Simulation summary

r2SCAN predicts that HfCa$_6$O$_8$ (Fm$\bar{3}$m) has an elastic modulus c$_{11}$ of 206 GPa, an elastic modulus c$_{12}$ of 60.6 GPa and an elastic modulus c$_{44}$ of 75.1 GPa.
HSE06 gives Cs2Rb3AuP2 (P63/mmc) a calculated bandgap energy of 0.87 eV.
r2SCAN gives Au$_2$BaP$_4$ (Fddd) an E(VB) − E(VB−1) of 0.86 eV.
r2SCAN predicts that Pu2Ir5B4 (Fmmm) has a plasma frequency of 2.14 eV, a √⟨v_F²⟩ of 2.53 ×10⁵ m/s, a resistivity–mean free path product (ρλ) of 37.6 ×10⁻¹⁶ Ω m², a ħω_p,min of 1.05 eV, a largest principal plasma frequency of 2.81 eV and a ρλ along the most favorable axis of 23.2 ×10⁻¹⁶ Ω m².